Calculations on ZrNiSi in P-62m with HSE06 (remark: doubtful: it includes the strain energy of another functional's geometry) yield an enthalpy of formation of -0.89 eV/atom.

Calculations on Al2HfZn3 in P4/mmm with PET-MAD-S 1.6 (machine-learned potential) yield a bulk modulus B of 101 GPa.